Cl_i in amorphous InGaZnO₄ with a low mass density of 5.53 g/cm³, Fermi level at the conduction band edge, relative to ½Cl₂; DD-PBE0 (remark: a learned potential made the glass; not checked against measurements); standard deviation over sites of the formation energy (charge -1) 0.32 eV